Simulation summary

## Ba$_2$BiSb$_2$ (space group Immm, #71), relaxed using the r2SCAN functional, a the shortest axis and c the longest
r2SCAN + Boltzmann transport with a constant relaxation time results
remark: this method missed its lab check on Hall coefficients for a constant mean free path; without dispersion, so weakly bound layers or chains may lie too far apart; a component's sign depends on the scattering that is assumed; so anisotropic that a polycrystal's value can lie far from the mean
ordinary Hall coefficient for B ∥ a and ω$_{cτ}$ ≪ 1 at 295 K (R$_H$ < 0 for electrons): -3.57 ×10⁻¹⁰ m³/C
ordinary low-field Hall coefficient R$_H$ for B ∥ b at 295 K (negative for electrons): 13.9 ×10⁻¹⁰ m³/C
ordinary weak-field Hall coefficient at 295 K with the field along the c axis (negative for electron-like carriers): 7.06 ×10⁻¹⁰ m³/C
low-field ordinary Hall constant at 295 K, averaged over field directions (positive if hole-like): 5.79 ×10⁻¹⁰ m³/C

## SrHgPb (space group P6$_3$mc, #186), at the r2SCAN equilibrium geometry
r2SCAN with spin–orbit coupling + Boltzmann transport with a constant mean free path results
remark: the same calculation in r2SCAN missed its lab check
ordinary Hall coefficient for B ∥ a and ω$_{cτ}$ ≪ 1 at 295 K (R$_H$ < 0 for electrons): -61.7 ×10⁻¹⁰ m³/C
ordinary weak-field Hall coefficient at 295 K with the field along the c axis (negative for electron-like carriers): -57.3 ×10⁻¹⁰ m³/C
low-field ordinary Hall constant at 295 K, averaged over field directions (positive if hole-like): -60.2 ×10⁻¹⁰ m³/C

## Pd$_5$CdSe (space group P4/mmm, #123), at the r2SCAN equilibrium geometry
r2SCAN with spin–orbit coupling + Boltzmann transport with a constant mean free path results
remark: the same calculation in r2SCAN missed its lab check; a component's sign depends on the scattering that is assumed
ordinary Hall coefficient for B ∥ a and ω$_{cτ}$ ≪ 1 at 295 K (R$_H$ < 0 for electrons): 4.26 ×10⁻¹⁰ m³/C
ordinary weak-field Hall coefficient at 295 K with the field along the c axis (negative for electron-like carriers): -6.30 ×10⁻¹⁰ m³/C
low-field ordinary Hall constant at 295 K, averaged over field directions (positive if hole-like): 0.740 ×10⁻¹⁰ m³/C

## La$_3$Pd$_4$Ge$_4$ (space group Immm, #71), relaxed using the r2SCAN functional, a the shortest axis and c the longest
r2SCAN with spin–orbit coupling + Boltzmann transport with a constant relaxation time results
remark: the same calculation in r2SCAN missed its lab check on Hall coefficients for a constant mean free path; so anisotropic that a polycrystal's value can lie far from the mean
ordinary Hall coefficient for B ∥ a and ω$_{cτ}$ ≪ 1 at 295 K (R$_H$ < 0 for electrons): 4.64 ×10⁻¹⁰ m³/C
ordinary low-field Hall coefficient R$_H$ for B ∥ b at 295 K (negative for electrons): 3.39 ×10⁻¹⁰ m³/C
ordinary weak-field Hall coefficient at 295 K with the field along the c axis (negative for electron-like carriers): -1.47 ×10⁻¹⁰ m³/C
low-field ordinary Hall constant at 295 K, averaged over field directions (positive if hole-like): 2.19 ×10⁻¹⁰ m³/C

## Zr$_5$Sn$_3$Si (space group P6$_3$/mcm, #193), at the r2SCAN equilibrium geometry
HSE06 + Boltzmann transport with a constant relaxation time results
remark: the same calculation in r2SCAN missed its lab check on Hall coefficients for a constant mean free path; so anisotropic that a polycrystal's value can lie far from the mean
ordinary Hall coefficient for B ∥ a and ω$_{cτ}$ ≪ 1 at 295 K (R$_H$ < 0 for electrons): -2.25 ×10⁻¹⁰ m³/C
ordinary weak-field Hall coefficient at 295 K with the field along the c axis (negative for electron-like carriers): -4.97 ×10⁻¹⁰ m³/C
low-field ordinary Hall constant at 295 K, averaged over field directions (positive if hole-like): -3.16 ×10⁻¹⁰ m³/C

## ThSi2-type barium digermanide, at the r2SCAN equilibrium geometry
HSE06 + Boltzmann transport with a constant mean free path results
remark: the same calculation in r2SCAN missed its lab check
ordinary Hall coefficient for B ∥ a and ω$_{cτ}$ ≪ 1 at 295 K (R$_H$ < 0 for electrons): 2.50 ×10⁻¹⁰ m³/C
ordinary weak-field Hall coefficient at 295 K with the field along the c axis (negative for electron-like carriers): 7.67 ×10⁻¹⁰ m³/C
low-field ordinary Hall constant at 295 K, averaged over field directions (positive if hole-like): 4.22 ×10⁻¹⁰ m³/C

## NbPtSi (space group Pnma, #62), r2SCAN cell and atomic positions, with c > a > b
HSE06 + Boltzmann transport with a constant mean free path results
remark: the same calculation in r2SCAN missed its lab check
ordinary Hall coefficient for B ∥ a and ω$_{cτ}$ ≪ 1 at 295 K (R$_H$ < 0 for electrons): -3.38 ×10⁻¹⁰ m³/C
ordinary low-field Hall coefficient R$_H$ for B ∥ b at 295 K (negative for electrons): -7.39 ×10⁻¹⁰ m³/C
ordinary weak-field Hall coefficient at 295 K with the field along the c axis (negative for electron-like carriers): -2.14 ×10⁻¹⁰ m³/C
low-field ordinary Hall constant at 295 K, averaged over field directions (positive if hole-like): -4.30 ×10⁻¹⁰ m³/C

## L12 Pt$_3$In
RPBE + Boltzmann transport with electron-phonon scattering results
remark: the same calculation in r2SCAN missed its lab check on Hall coefficients for a constant mean free path
ordinary R$_H$ (295 K, B → 0): 3.81 ×10⁻¹⁰ m³/C
Hall mobility limited by electron-phonon scattering at T = 295 K: 16 cm²/(V s)

## Sr5Al9 (space group R-3m), r2SCAN structure
HSE06 + Boltzmann transport with a constant relaxation time results
remark: the same calculation in r2SCAN missed its lab check on Hall coefficients for a constant mean free path; so anisotropic that a polycrystal's value can lie far from the mean
ordinary Hall coefficient for B ∥ a and ω$_{cτ}$ ≪ 1 at 295 K (R$_H$ < 0 for electrons): 5.69 ×10⁻¹⁰ m³/C
ordinary weak-field Hall coefficient at 295 K with the field along the c axis (negative for electron-like carriers): 5.92 ×10⁻¹⁰ m³/C
low-field ordinary Hall constant at 295 K, averaged over field directions (positive if hole-like): 5.77 ×10⁻¹⁰ m³/C

## Re$_2$N (space group P6$_3$/mmc, #194), at the r2SCAN equilibrium geometry
LAK + Boltzmann transport with a constant relaxation time results
remark: the same calculation in r2SCAN missed its lab check on Hall coefficients for a constant mean free path
ordinary Hall coefficient for B ∥ a and ω$_{cτ}$ ≪ 1 at 295 K (R$_H$ < 0 for electrons): -1.53 ×10⁻¹⁰ m³/C
ordinary weak-field Hall coefficient at 295 K with the field along the c axis (negative for electron-like carriers): -2.25 ×10⁻¹⁰ m³/C
low-field ordinary Hall constant at 295 K, averaged over field directions (positive if hole-like): -1.77 ×10⁻¹⁰ m³/C

## LuNiGa$_4$ (space group Cmcm, #63), r²SCAN geometry, a < c < b setting
LAK + Boltzmann transport with a constant relaxation time results
remark: the same calculation in r2SCAN missed its lab check on Hall coefficients for a constant mean free path; so anisotropic that a polycrystal's value can lie far from the mean
ordinary Hall coefficient for B ∥ a and ω$_{cτ}$ ≪ 1 at 295 K (R$_H$ < 0 for electrons): 1.37 ×10⁻¹⁰ m³/C
ordinary low-field Hall coefficient R$_H$ for B ∥ b at 295 K (negative for electrons): 1.72 ×10⁻¹⁰ m³/C
ordinary weak-field Hall coefficient at 295 K with the field along the c axis (negative for electron-like carriers): 0.602 ×10⁻¹⁰ m³/C
low-field ordinary Hall constant at 295 K, averaged over field directions (positive if hole-like): 1.23 ×10⁻¹⁰ m³/C

## B27-titanium monoboride, r²SCAN geometry, b < c < a setting
LAK + Boltzmann transport with a constant mean free path results
remark: the same calculation in r2SCAN missed its lab check; so anisotropic that a polycrystal's value can lie far from the mean
ordinary Hall coefficient for B ∥ a and ω$_{cτ}$ ≪ 1 at 295 K (R$_H$ < 0 for electrons): 0.232 ×10⁻¹⁰ m³/C
ordinary low-field Hall coefficient R$_H$ for B ∥ b at 295 K (negative for electrons): 1.81 ×10⁻¹⁰ m³/C
ordinary weak-field Hall coefficient at 295 K with the field along the c axis (negative for electron-like carriers): 0.413 ×10⁻¹⁰ m³/C
low-field ordinary Hall constant at 295 K, averaged over field directions (positive if hole-like): 0.819 ×10⁻¹⁰ m³/C

## Li2BaMg2Ge2 (space group R-3m), r2SCAN structure
r2SCAN with spin–orbit coupling + Boltzmann transport with a constant mean free path results
remark: the same calculation in r2SCAN missed its lab check; its Fermi surface is small, so slight doping could change this greatly
ordinary Hall coefficient for B ∥ a and ω$_{cτ}$ ≪ 1 at 295 K (R$_H$ < 0 for electrons): -169 ×10⁻¹⁰ m³/C
ordinary weak-field Hall coefficient at 295 K with the field along the c axis (negative for electron-like carriers): 29.9 ×10⁻¹⁰ m³/C
low-field ordinary Hall constant at 295 K, averaged over field directions (positive if hole-like): -103 ×10⁻¹⁰ m³/C

## LaPdSb$_2$ (space group P4/nmm, #129), at the r2SCAN equilibrium geometry
r2SCAN with spin–orbit coupling + Boltzmann transport with a constant relaxation time results
remark: the same calculation in r2SCAN missed its lab check on Hall coefficients for a constant mean free path; without dispersion, so weakly bound layers or chains may lie too far apart; the mean Hall coefficient's sign depends on the scattering that is assumed; so anisotropic that a polycrystal's value can lie far from the mean
ordinary Hall coefficient for B ∥ a and ω$_{cτ}$ ≪ 1 at 295 K (R$_H$ < 0 for electrons): -4.52 ×10⁻¹⁰ m³/C
ordinary weak-field Hall coefficient at 295 K with the field along the c axis (negative for electron-like carriers): -0.871 ×10⁻¹⁰ m³/C
low-field ordinary Hall constant at 295 K, averaged over field directions (positive if hole-like): -3.31 ×10⁻¹⁰ m³/C

## CsHg (space group P-1, #2), relaxed using the r2SCAN functional, a the shortest axis and c the longest
HSE06 + Boltzmann transport with a constant relaxation time results
remark: the same calculation in r2SCAN missed its lab check on Hall coefficients for a constant mean free path; the mean Hall coefficient's sign depends on the scattering that is assumed
low-field ordinary Hall constant at 295 K, averaged over field directions (positive if hole-like): -3.13 ×10⁻¹⁰ m³/C

## A15 Mo3Os (space group Pm-3n), r2SCAN structure
r2SCAN with spin–orbit coupling + Boltzmann transport with a constant mean free path results
remark: the same calculation in r2SCAN missed its lab check; the mean Hall coefficient's sign depends on the scattering that is assumed
ordinary R$_H$ (295 K, B → 0): -0.188 ×10⁻¹⁰ m³/C

## BaPdSb$_2$ (space group Cmcm, #63), r²SCAN geometry, a < c < b setting
LAK + Boltzmann transport with a constant mean free path results
remark: the same calculation in r2SCAN missed its lab check; without dispersion, so weakly bound layers or chains may lie too far apart; so anisotropic that a polycrystal's value can lie far from the mean
ordinary Hall coefficient for B ∥ a and ω$_{cτ}$ ≪ 1 at 295 K (R$_H$ < 0 for electrons): -6.57 ×10⁻¹⁰ m³/C
ordinary low-field Hall coefficient R$_H$ for B ∥ b at 295 K (negative for electrons): 3.29 ×10⁻¹⁰ m³/C
ordinary weak-field Hall coefficient at 295 K with the field along the c axis (negative for electron-like carriers): 24.2 ×10⁻¹⁰ m³/C
low-field ordinary Hall constant at 295 K, averaged over field directions (positive if hole-like): 6.97 ×10⁻¹⁰ m³/C

## B2 LuIr (space group Pm-3m)
RPBE + Boltzmann transport with electron-phonon scattering results
remark: the same calculation in r2SCAN missed its lab check on Hall coefficients for a constant mean free path; may not be converged
ordinary R$_H$ (295 K, B → 0): 4.65 ×10⁻¹⁰ m³/C
Hall mobility limited by electron-phonon scattering at T = 295 K: 120 cm²/(V s)

## Pd3Bi (space group Pmma), r2SCAN structure, axes c < b < a
HSE06 + Boltzmann transport with a constant relaxation time results
remark: the same calculation in r2SCAN missed its lab check on Hall coefficients for a constant mean free path; a component's sign depends on the scattering that is assumed
ordinary Hall coefficient for B ∥ a and ω$_{cτ}$ ≪ 1 at 295 K (R$_H$ < 0 for electrons): 1.45 ×10⁻¹⁰ m³/C
ordinary low-field Hall coefficient R$_H$ for B ∥ b at 295 K (negative for electrons): -6.55 ×10⁻¹⁰ m³/C
ordinary weak-field Hall coefficient at 295 K with the field along the c axis (negative for electron-like carriers): -0.201 ×10⁻¹⁰ m³/C
low-field ordinary Hall constant at 295 K, averaged over field directions (positive if hole-like): -1.76 ×10⁻¹⁰ m³/C

## LaPtSi$_2$ (space group Cmcm, #63), r2SCAN-optimized geometry with lattice parameters c < a < b
r2SCAN + Boltzmann transport with a constant relaxation time results
remark: this method missed its lab check on Hall coefficients for a constant mean free path; so anisotropic that a polycrystal's value can lie far from the mean
ordinary Hall coefficient for B ∥ a and ω$_{cτ}$ ≪ 1 at 295 K (R$_H$ < 0 for electrons): 3.15 ×10⁻¹⁰ m³/C
ordinary low-field Hall coefficient R$_H$ for B ∥ b at 295 K (negative for electrons): 1.20 ×10⁻¹⁰ m³/C
ordinary weak-field Hall coefficient at 295 K with the field along the c axis (negative for electron-like carriers): 3.13 ×10⁻¹⁰ m³/C
low-field ordinary Hall constant at 295 K, averaged over field directions (positive if hole-like): 2.49 ×10⁻¹⁰ m³/C

## Ca$_3$Rh$_8$B$_6$ (space group Fmmm, #69), relaxed using the r2SCAN functional, a the shortest axis and c the longest
PBEsol + Boltzmann transport with a constant relaxation time results
remark: the same calculation in r2SCAN missed its lab check on Hall coefficients for a constant mean free path
ordinary Hall coefficient for B ∥ a and ω$_{cτ}$ ≪ 1 at 295 K (R$_H$ < 0 for electrons): 6.46 ×10⁻¹⁰ m³/C
ordinary low-field Hall coefficient R$_H$ for B ∥ b at 295 K (negative for electrons): 1.74 ×10⁻¹⁰ m³/C
ordinary weak-field Hall coefficient at 295 K with the field along the c axis (negative for electron-like carriers): 3.67 ×10⁻¹⁰ m³/C
low-field ordinary Hall constant at 295 K, averaged over field directions (positive if hole-like): 3.96 ×10⁻¹⁰ m³/C

## Heusler Ni$_2$TiGa, at the r2SCAN equilibrium geometry
PBEsol + Boltzmann transport with a constant relaxation time results
remark: the same calculation in r2SCAN missed its lab check on Hall coefficients for a constant mean free path; the lattice has imaginary phonons at 295 K in one or more functionals; the mean Hall coefficient's sign depends on the scattering that is assumed
ordinary R$_H$ (295 K, B → 0): 0.495 ×10⁻¹⁰ m³/C

## YAuSi (space group P6$_3$/mmc, #194), at the r2SCAN equilibrium geometry
r2SCAN + Boltzmann transport with a constant mean free path results
remark: this method missed its lab check; the mean Hall coefficient's sign depends on the scattering that is assumed; the bands' parts of the mean Hall coefficient nearly cancel, so unequal scattering could change even its sign
ordinary Hall coefficient for B ∥ a and ω$_{cτ}$ ≪ 1 at 295 K (R$_H$ < 0 for electrons): -5.29 ×10⁻¹⁰ m³/C
ordinary weak-field Hall coefficient at 295 K with the field along the c axis (negative for electron-like carriers): 3.63 ×10⁻¹⁰ m³/C
low-field ordinary Hall constant at 295 K, averaged over field directions (positive if hole-like): -2.32 ×10⁻¹⁰ m³/C

## CsTe$_2$O$_6$ (space group Fd-3m, #227), at the r2SCAN equilibrium geometry
HSE06 + Boltzmann transport with a constant relaxation time results
remark: the same calculation in r2SCAN missed its lab check on Hall coefficients for a constant mean free path; its Fermi surface is small, so slight doping could change this greatly; the mean Hall coefficient's sign depends on the scattering that is assumed
ordinary R$_H$ (295 K, B → 0): -10.8 ×10⁻¹⁰ m³/C